Simulation summary

According to LAK on r2SCAN geometries, an In atom (with a share of the trapped electrons; neighbours O at 2.12, 2.13, 2.22, 2.28 and 2.52 Å; nearest metal Zn at 2.67 Å; 1.97 Å from the defect) at an O vacancy (charge 0; the missing O was bonded to 2 In and 2 Zn; nearest metals In at 2.0 Å, Zn at 2.0 Å, Zn at 2.1 Å, In at 2.4 Å and Zn at 3.4 Å) in a-InZnO (In:Zn = 1:2) (remark: such values missed their lab check, which had only other elements; a learned potential made the glass; it may ionize in a larger cell) has a C_Q(¹¹⁵In) of 193 MHz and an electric field gradient asymmetry parameter of 0.26.
According to LAK on r2SCAN geometries, an In atom (with a share of the trapped electrons; neighbours O at 2.12, 2.16 and 2.28 Å; nearest metal Zn at 2.60 Å; 1.79 Å from the defect) at an O vacancy (charge 0; the missing O was bonded to 1 In and 2 Zn; nearest metals Zn at 1.6 Å, In at 1.8 Å, Zn at 2.1 Å, Zn at 3.8 Å and In at 4.0 Å) in low-density a-InGaZnO₄ model with ρ = 5.24 g·cm⁻³ (remark: such values missed their lab check, which had only other elements; a learned potential made the glass) has a C_Q(¹¹⁵In) of -308 MHz and an electric field gradient asymmetry parameter of 0.44.
According to HSE06 on r2SCAN geometries, an In atom (bonded to 6 O; 3.43 Å from the defect) at an O vacancy (charge +2; the missing O was bonded to 2 In and 1 Zn; nearest metals Zn at 2.0 Å, In at 2.4 Å, In at 2.5 Å, In at 3.4 Å and In at 3.5 Å) in amorphous multicomponent oxide with In, Ga and Zn cations in a mole ratio of 5:1:3 (remark: such values missed their lab check, which had only other elements; a learned potential made the glass) has a C_Q(¹¹⁵In) of 197 MHz.
At the r2SCAN level, an In atom (bonded to 5 O; to 6 O without the defect; 2.46 Å from the defect) at an O vacancy holding one H (charge -1; as H on metal; the missing O was bonded to 2 In, 1 Ga and 1 Zn; nearest metals Zn at 1.8 Å, In at 1.8 Å, Zn at 2.5 Å, In at 2.7 Å and In at 3.5 Å) in amorphous In-Ga-Zn oxide (In:Ga:Zn = 4:1:1) (remark: such values missed their lab check, which had only other elements; a learned potential made the glass; it may ionize in a larger cell; metals trap two of the electrons, and in HSE06 such forms are almost never as stable as charge +1) shows a C_Q(¹¹⁵In) of 308 MHz and an electric field gradient asymmetry parameter of 0.29.
According to HSE06 on r2SCAN geometries, an In atom (bonded to 5 O; 3.26 Å from the defect) at interstitial H (charge -1; as H on metal; nearest metals Ga at 1.6 Å, Ga at 2.9 Å, Ga at 3.1 Å, In at 3.2 Å and In at 3.2 Å) in amorphous multicomponent oxide with In, Ga and Zn cations in a mole ratio of 1:4:1 (remark: such values missed their lab check, which had only other elements; a learned potential made the glass; usually not the lowest form at this charge; includes a lasting rearrangement of the glass) has a C_Q(¹¹⁵In) of 156 MHz.
At the HSE06 on r2SCAN geometries level, an In atom (bonded to 5 O; 3.96 Å from the defect) at interstitial H (charge -1; as H on metal; nearest metals Zn at 1.6 Å, Zn at 1.7 Å, Ga at 3.1 Å, In at 3.3 Å and In at 3.3 Å) in amorphous multicomponent oxide with In, Ga and Zn cations in a mole ratio of 3:1:2 (remark: such values missed their lab check, which had only other elements; a learned potential made the glass; usually not the lowest form at this charge) shows a C_Q(¹¹⁵In) of 345 MHz.
At the HSE06 on r2SCAN geometries level, an In atom (bonded to 4 O; to 5 O without the defect; 3.93 Å from the defect) at interstitial H (charge -1; as H on metal; nearest metals Zn at 1.7 Å, In at 2.0 Å, Zn at 2.4 Å, Ga at 3.2 Å and In at 3.2 Å) in amorphous multicomponent oxide with In, Ga and Zn cations in a mole ratio of 4:2:3 (remark: such values missed their lab check, which had only other elements; a learned potential made the glass; usually not the lowest form at this charge) shows a C_Q(¹¹⁵In) of 216 MHz.
At the HSE06 on r2SCAN geometries level, an In atom (bonded to 5 O; 3.92 Å from the defect) at an O vacancy holding one H (charge +1; as H on metal; the missing O was bonded to 2 In and 1 Ga; nearest metals In at 2.0 Å, In at 2.1 Å, Ga at 2.8 Å, In at 3.1 Å and Ga at 3.2 Å) in a-InGaO (In:Ga = 2:1) (remark: such values missed their lab check, which had only other elements; a learned potential made the glass; includes a lasting rearrangement of the glass; the sign means little, as η is near 1) shows a C_Q(¹¹⁵In) of 314 MHz.
At the r2SCAN level, an In atom (bonded to 6 O at 2.15 to 2.26 Å) in a-InZnO (In:Zn = 1:1) (defect-free, quenched sample 1) (remark: such values missed their lab check, which had only other elements; a learned potential made the glass) shows a C_Q(¹¹⁵In) of -159 MHz and an electric field gradient asymmetry parameter of 0.78.
At the LAK on r2SCAN geometries level, an In atom (bonded to 6 O; 3.94 Å from the defect) at an O vacancy holding one H (charge +1; as H on metal; the missing O was bonded to 1 In, 1 Ga and 1 Zn; nearest metals Zn at 1.8 Å, Ga at 2.0 Å, In at 2.7 Å, Zn at 3.3 Å and Zn at 3.4 Å) in amorphous multicomponent oxide with In, Ga and Zn cations in a mole ratio of 5:1:6 (remark: such values missed their lab check, which had only other elements; a learned potential made the glass) shows a C_Q(¹¹⁵In) of -121 MHz.
According to LAK on r2SCAN geometries, an In atom (bonded to 6 O; 3.46 Å from the defect) at interstitial H (charge -1; as H on metal; nearest metals In at 1.8 Å, In at 2.1 Å, In at 3.1 Å, In at 3.5 Å and In at 3.7 Å) in a-InGaO (In:Ga = 3:1) (remark: such values missed their lab check, which had only other elements; a learned potential made the glass; usually not the lowest form at this charge) has a C_Q(¹¹⁵In) of -223 MHz.
At the HSE06 on r2SCAN geometries level, an In atom (bonded to 6 O at 2.07 to 2.34 Å) in a-InZnO (In:Zn = 5:1) (defect-free, quenched sample 2) (remark: such values missed their lab check, which had only other elements; a learned potential made the glass) shows a C_Q(¹¹⁵In) of 255 MHz.